Computed values

1. Si (Fd-3m, cubic), ordered alloy with B on 1 of 16 Si sites, neutral Si15B cell of symmetry F-43m, in tension along [111], other stresses relaxed: r2SCAN shortest interatomic distance d(Si–B) at the highest stress for pairs that were neighbours before straining 2.06 Å, largest separation of initially neighbouring silicon and boron atoms at the highest stress reached 2.87 Å, minimum Si–Si distance at maximum stress among atoms that are neighbors in the unstrained crystal 2.36 Å, maximum Si-Si distance at maximum stress among pairs that are neighbors at zero strain 2.68 Å